DFT results

Formula  Space group  Case  Theory  Remark  Mean electron effective mass [electron masses]  measured
rock-salt CaS  Fm-3m  +1.5% biaxial strain in the (001) plane  GLLB-SC  doubtful  0.45  -
cubic ordered Mg0.75Zn0.25O  Pm-3m  -2% biaxial strain in the (001) plane  PBEsol+D3(BJ)  -  0.28  -
zinc-blende GaP  -  -  GGA-PBE  -  0.32  electron mass 0.35 m_e (zincblende, X minimum)
trigonal Li2ZrN2  P-3m1  -0.8% biaxial strain in the (0001) plane  GGA-PBE  -  0.68  -
zinc-blende Si0.5Ge0.5  -  -  optB86b-vdW  -  0.27  -
Sc2InN3  I4/mmm  +1.5% biaxial strain in the (001) plane  GGA-PBEsol  -  0.30  -
Ba3CdF8  Pm-3m  -  GGA-PBEsol  -  0.55  -
scheelite-type SrMoO4  I41/a  -  LDA  -  2.38  -
tetragonal Al3PAs2  I-4m2  -  r²SCAN  doubtful  0.32  -
trigonal BeZnS2  P3m1  +3% uniaxial strain along [0001]  WC  doubtful  0.24  -
B3N2P  Imm2  -  r²SCAN  -  0.33  -
tetragonal AlBP2  P-4m2  -  GGA-PBE  doubtful  0.43  -